First-principles data

Calculations on triclinic C13H12N2O4S2 in P-1 with r2SCAN+rVV10 yield a mean Bader basin volume (C) of 9.4 Å³, a mean Bader basin volume (H) of 6.6 Å³, a mean Bader basin volume (O) of 14.9 Å³, a mean Bader basin volume (N) of 15.5 Å³ and a mean Bader basin volume (S) of 24.9 Å³.

Calculations on monoclinic BaSr2Al2As4 in C2/m with r2SCAN+rVV10 yield a formation energy of -1.06 eV per atom.